Simulation summary

Crystal & System & Functional & Remark & out-of-plane polar cation–anion displacement δ_z in cation plane 7 [angstrom] & out-of-plane polar cation–anion displacement δ_z in cation plane 8 [angstrom] \\
\hline
zero-bias junction of w-Al0.67Sc0.33N(0001) with Ti-terminated TiN(111) on both sides & 8 cation planes thick, ordered alloy with zigzag chains of the rarer cation, rock-salt TiN strained to fit the film, abrupt single-domain model, polarized from bottom to top, with one added N atom in the bottom electrode, one per 55 Å², neutral cell, planes counted from the interface that the polarization points away from & r²SCAN+rVV10 & not checked against measurements; the electrode is strained by up to 5.6%; an electrode reconstructed; the added atom left the layer that it was put in & 0.95 & 0.99 \\